r²SCAN+rVV10 run on otherwise clean GaAs(110) surface, reaction CH3* + H* → CH4(g) (recombinative desorption) at two bonded surface atoms (Ga-CH3 and P-H), 1.35 nm² cell finished: Bader charge of the reacting P atom at the transition state = -0.74 e, Bader charge of the reacting Ga atom at the transition state = 0.89 e, Bader charge of the reacting H atom at the transition state = 0.05 e, Bader charge of the reacting C atom at the transition state = -0.40 e
r²SCAN+rVV10 run on clean InP(110) surface, reaction Ga(C2H5)3(g) → Ga(C2H5)2* + C2H5* (dissociative adsorption; Ga(C2H5)2 goes to the P atom and C2H5 to the In atom) at two bonded surface atoms (bare In and bare P), 1.47 nm² cell (remark: charges from the smooth valence density) finished: Bader charge on the reacting P atom in the transition state = -0.98 e, Bader charge on the reacting In atom in the transition state = 0.96 e, Bader charge on the reacting Ga atom in the transition state = 1.15 e, Bader charge on the reacting C atom in the transition state = -0.34 e